Computed values

Q: What does evGW0@r2SCAN give for Hg2GeS4 [I-42m]?
A: The onset of strong absorption (10 per μm) is 3.161 eV, the reflectance at 589 nm is 21.57 %, the refractive index at 589 nm is 2.734, the extinction coefficient at 589 nm is 0.007, the refractive index at 193 nm is 2.362 and the extinction coefficient at 193 nm is 1.054.

Task: estimate the HLE17 result for In2SnF4 [I4/mmm].
Answer: onset of strong absorption (10 per μm) 2.940 eV, reflectance at 589 nm 16.48 %, refractive index at 589 nm 2.367, extinction coefficient at 589 nm 0.000, refractive index at 193 nm 1.210 and extinction coefficient at 193 nm 0.807

Q: What does DFT (PBEsol) give for InGa2AlSb4 [C2]?
A: The onset of strong absorption (10 per μm) is 1.421 eV, the reflectance at 589 nm is 45.83 %, the refractive index at 589 nm is 4.127, the extinction coefficient at 589 nm is 2.046, the refractive index at 193 nm is 0.710 and the extinction coefficient at 193 nm is 2.122.

Task: estimate the hybrid DFT (HSE06) result for Ca3MgZn2N2As2 [Pm] (in the Ca3CdZn2N2As2 lattice).
Answer: onset of strong absorption (10 per μm) 2.778 eV, reflectance at 589 nm 26.14 %, refractive index at 589 nm 3.091, extinction coefficient at 589 nm 0.059, refractive index at 193 nm 1.593 and extinction coefficient at 193 nm 1.831

Task: estimate the hybrid DFT (HSE06) result for Sc2MnTeO8 [Cmmm] (ferromagnetic (001) sheets with alternating magnetization).
Answer: onset of strong absorption (10 per μm) 3.608 eV, reflectance at 589 nm 15.07 %, refractive index at 589 nm 2.269, extinction coefficient at 589 nm 0.000, refractive index at 193 nm 2.107 and extinction coefficient at 193 nm 0.941

Task: estimate the DFT (r2SCAN) result for ZnIn2S2TeSe [P1].
Answer: onset of strong absorption (10 per μm) 2.554 eV, reflectance at 589 nm 24.93 %, refractive index at 589 nm 2.984, extinction coefficient at 589 nm 0.163, refractive index at 193 nm 1.954 and extinction coefficient at 193 nm 1.940

Q: What does GW (G0W0@r2SCAN) give for AgGaSO [Pc] (P1 order with 50% unlike pairs)?
A: The onset of strong absorption (10 per μm) is 3.300 eV, the reflectance at 589 nm is 18.35 %, the refractive index at 589 nm is 2.498, the refractive index at 193 nm is 2.444 and the extinction coefficient at 193 nm is 1.198.

Task: estimate the DFT (PBEsol) result for wurtzite-derived Mg2PN3 (under uniaxial strain of +0.75% in the [001] direction).
Answer: onset of strong absorption (10 per μm) 4.928 eV, reflectance at 589 nm 13.63 %, refractive index at 589 nm 2.171, extinction coefficient at 589 nm 0.000, refractive index at 193 nm 2.569 and extinction coefficient at 193 nm 0.943

Task: estimate the LAK result for KBi2NbO6 [R3].
Answer: onset of strong absorption (10 per μm) 3.682 eV, reflectance at 589 nm 16.94 %, refractive index at 589 nm 2.399, extinction coefficient at 589 nm 0.000, refractive index at 193 nm 1.872 and extinction coefficient at 193 nm 1.676

Q: What does DFT (r2SCAN) give for Ca3NiMnO6 [R-3c] (-3.6% equibiaxial strain in (11-20), other strain components zero) (remark: not the ground state)?
A: The onset of strong absorption (10 per μm) is 3.225 eV, the reflectance at 589 nm is 17.87 %, the refractive index at 589 nm is 2.464, the extinction coefficient at 589 nm is 0.013, the refractive index at 193 nm is 1.907 and the extinction coefficient at 193 nm is 0.754.

Task: estimate the DFT (PBEsol) result for LiLa2RuO6 [P21/c].
Answer: onset of strong absorption (10 per μm) 1.894 eV, reflectance at 589 nm 32.59 %, refractive index at 589 nm 3.269, extinction coefficient at 589 nm 1.083, refractive index at 193 nm 2.296 and extinction coefficient at 193 nm 1.321

Q: What does DFT (r2SCAN) give for Mg2InSbO6 [R3]?
A: The onset of strong absorption (10 per μm) is 4.149 eV, the reflectance at 589 nm is 10.33 %, the refractive index at 589 nm is 1.947, the extinction coefficient at 589 nm is 0.000, the refractive index at 193 nm is 2.080 and the extinction coefficient at 193 nm is 0.504.

Task: estimate the evGW0@r2SCAN result for AgCuBi2O2S2 [P-4m2].
Answer: onset of strong absorption (10 per μm) 2.310 eV, reflectance at 589 nm 31.91 %, refractive index at 589 nm 3.590, extinction coefficient at 589 nm 0.153, refractive index at 193 nm 2.329 and extinction coefficient at 193 nm 2.055

Task: estimate the DFT (PBEsol) result for aluminum tetraoxycarbide [Cmc2_1] (under uniaxial strain of -0.5% in the [100] direction).
Answer: onset of strong absorption (10 per μm) 5.066 eV, reflectance at 589 nm 9.895 %, refractive index at 589 nm 1.918, extinction coefficient at 589 nm 0.000, refractive index at 193 nm 2.367 and extinction coefficient at 193 nm 0.800
Experiment gives unstrained Al4CO4 (orthorhombic) a refractive index of 1.985 (at 589 nm, least principal value).

Task: estimate the hybrid DFT (HSE06) result for tetragonal bismuth titanate (at 7.5 gigapascals) (remark: doubtful: the result may have an error that comes from the set-up or the analysis).
Answer: onset of strong absorption (10 per μm) 4.489 eV, reflectance at 589 nm 19.59 %, refractive index at 589 nm 2.588, refractive index at 193 nm 2.626 and extinction coefficient at 193 nm 1.949
Experiment gives Bi4Ti3O12 (phase not stated) at ambient pressure a refractive index of 2.59 (single crystal).

Task: estimate the DFT (r2SCAN) result for LuSc3O6 [R-3].
Answer: onset of strong absorption (10 per μm) 4.953 eV, reflectance at 589 nm 12.40 %, refractive index at 589 nm 2.087, extinction coefficient at 589 nm 0.000, refractive index at 193 nm 2.342 and extinction coefficient at 193 nm 1.077

Q: What does DFT (r2SCAN) give for Ca3Ga2O6 [I4/mmm]?
A: The onset of strong absorption (10 per μm) is 4.987 eV, the reflectance at 589 nm is 10.77 %, the refractive index at 589 nm is 1.977, the extinction coefficient at 589 nm is 0.000, the refractive index at 193 nm is 2.358 and the extinction coefficient at 193 nm is 0.512.

Q: What does DFT (r2SCAN) give for high-temperature barium metasilicate (+2.4% equibiaxial strain in (001), other strain components zero)?
A: The onset of strong absorption (10 per μm) is 6.356 eV, the reflectance at 589 nm is 6.783 %, the refractive index at 589 nm is 1.704, the extinction coefficient at 589 nm is 0.000, the refractive index at 193 nm is 2.146 and the extinction coefficient at 193 nm is 0.169.
In the lab, unstrained BaSiO3 (P212121) shows a refractive index of 1.67.

Q: What does rev-vdW-DF2 give for InSiTe3 [P-31m] (+1.5% shear strain between [11-20] and [1-100])?
A: The onset of strong absorption (10 per μm) is 1.177 eV, the reflectance at 589 nm is 42.02 %, the refractive index at 589 nm is 3.755, the extinction coefficient at 589 nm is 1.815, the refractive index at 193 nm is 0.962 and the extinction coefficient at 193 nm is 2.315.

Task: estimate the hybrid DFT (HSE06) result for IrAsS [Pmn21].
Answer: onset of strong absorption (10 per μm) 2.704 eV, reflectance at 589 nm 35.82 %, refractive index at 589 nm 3.981, extinction coefficient at 589 nm 0.001, refractive index at 193 nm 2.153 and extinction coefficient at 193 nm 2.775

Task: estimate the WC result for chalcopyrite magnesium germanium phosphide.
Answer: onset of strong absorption (10 per μm) 2.104 eV, reflectance at 589 nm 40.85 %, refractive index at 589 nm 4.492, extinction coefficient at 589 nm 0.468, refractive index at 193 nm 1.476 and extinction coefficient at 193 nm 2.530

Q: What does DSH give for TiSHI [R3m]?
A: The onset of strong absorption (10 per μm) is 2.274 eV, the reflectance at 589 nm is 34.75 %, the refractive index at 589 nm is 3.872, the extinction coefficient at 589 nm is 0.034, the refractive index at 193 nm is 1.255 and the extinction coefficient at 193 nm is 1.772.

Q: What does DFT (PBEsol) give for In3Al5PAs7 [Pm]?
A: The onset of strong absorption (10 per μm) is 2.159 eV, the reflectance at 589 nm is 37.48 %, the refractive index at 589 nm is 4.114, the extinction coefficient at 589 nm is 0.407, the refractive index at 193 nm is 1.069 and the extinction coefficient at 193 nm is 2.501.

Q: What does GW (G0W0@r2SCAN) give for Ba3Ga3Si2SbO14 [P321]?
A: The onset of strong absorption (10 per μm) is 6.797 eV, the reflectance at 589 nm is 6.910 %, the refractive index at 589 nm is 1.713, the extinction coefficient at 589 nm is 0.000, the refractive index at 193 nm is 2.007 and the extinction coefficient at 193 nm is 0.033.

Task: estimate the HSE06+D3 result for C6H12N2O4 [P-1].
Answer: onset of strong absorption (10 per μm) 4.932 eV, reflectance at 589 nm 5.622 %, refractive index at 589 nm 1.622, extinction coefficient at 589 nm 0.000, refractive index at 193 nm 1.155 and extinction coefficient at 193 nm 0.027

Q: What does DFT (r2SCAN) give for MgB2GeO6 [R-3] (at 2 gigapascals)?
A: The onset of strong absorption (10 per μm) is 6.606 eV, the reflectance at 589 nm is 7.856 %, the refractive index at 589 nm is 1.779, the extinction coefficient at 589 nm is 0.000, the refractive index at 193 nm is 2.103 and the extinction coefficient at 193 nm is 0.099.

Q: What does DFT (PBEsol) give for BaFeSbO6 [P312] (in the BaRuSbO6 lattice)?
A: The onset of strong absorption (10 per μm) is 1.498 eV, the reflectance at 589 nm is 25.75 %, the refractive index at 589 nm is 2.566, the extinction coefficient at 589 nm is 1.053, the refractive index at 193 nm is 1.325 and the extinction coefficient at 193 nm is 0.673.

Task: estimate the r2SCANh result for Sr2CrTaO6 [P4/mbm] (remark: not the ground state).
Answer: onset of strong absorption (10 per μm) 4.475 eV, reflectance at 589 nm 13.35 %, refractive index at 589 nm 2.151, extinction coefficient at 589 nm 0.001, refractive index at 193 nm 2.624 and extinction coefficient at 193 nm 0.770

Q: What does DFT (r2SCAN) give for MgHg2Zn3Se6 [Pmm2]?
A: The onset of strong absorption (10 per μm) is 2.332 eV, the reflectance at 589 nm is 25.19 %, the refractive index at 589 nm is 2.992, the extinction coefficient at 589 nm is 0.248, the refractive index at 193 nm is 1.993 and the extinction coefficient at 193 nm is 1.801.

Q: What does hybrid DFT (HSE06) give for monoclinic strontium aluminate (biaxially strained by -1.5% in the (010) plane)?
A: The onset of strong absorption (10 per μm) is 7.391 eV, the reflectance at 589 nm is 5.711 %, the refractive index at 589 nm is 1.628, the extinction coefficient at 589 nm is 0.000, the refractive index at 193 nm is 1.851 and the extinction coefficient at 193 nm is 0.011.
Measurements on unstrained SrAl2O4 (P21) find a refractive index of 1.649 (at 589 nm, least principal value).

Task: estimate the M11-L result for Ir8Te5S7 [P1].
Answer: onset of strong absorption (10 per μm) 1.679 eV, reflectance at 589 nm 41.13 %, refractive index at 589 nm 4.361, extinction coefficient at 589 nm 0.944, refractive index at 193 nm 2.078 and extinction coefficient at 193 nm 1.827

Q: What does hybrid DFT (HSE06) give for HfSi3C4 [P-43m] (Imm2 order with 50% unlike pairs)?
A: The onset of strong absorption (10 per μm) is 3.497 eV, the reflectance at 589 nm is 24.65 %, the refractive index at 589 nm is 2.972, the extinction coefficient at 589 nm is 0.000, the refractive index at 193 nm is 2.939 and the extinction coefficient at 193 nm is 1.743.